{"formula": "Sr2TiSnO6", "sg": "I4/m", "xc": "PBE", "remark": "doubtful: it includes the strain energy of another functional's geometry", "ΔHf [eV atom⁻¹]": -2.59}